DFT results

Task: estimate the PBEsol result for Co2NiAl [P4/mmm].
Answer: N(E) within ~0.2 eV of EF 1.232 states/eV per atom, average electron speed at the Fermi level 1.844 10⁵ m/s, spin polarization P close to the Fermi level -72.42 % and maximum atom-resolved spin moment 1.297 Bohr magnetons